{"compound": "oxygen vacancy near the a-Al2O3/β-Ga2O3(-201) interface", "system": "1.4 Å deep in a-Al2O3, measured from interface 1", "method": "HSE", "remark": "one site in one model; a metastable level; a lower structure may be missing; this method missed its lab check", "(+2/+1) trap energy level above the β-Ga2O3 valence band (ET − EV) [eV]": 4.17}